Simulation summary

Calculations on a C atom (in C2H4O; bonded to H, O and C, and to C of the surface) of reacted MeCHO (turned into C3H7O (with CH3 from the slab, on Si)) on α-cristobalite SiO$_2$(101) with OSiMe3 and OH coverages of 2.4 and 2.4 nm⁻² (at a coverage of 0.61/nm²) with r2SCAN on r2SCAN+rVV10 geometries (remark: one of several forms of this termination; other products may be lower) yield a Bader charge of C (ground state) of 0.48 e, a Bader charge of C (with the core hole, counting its charge) of -0.56 e and an adsorbate's gain of Bader electrons with the core hole (which overstates the charge transfer) of 0.64.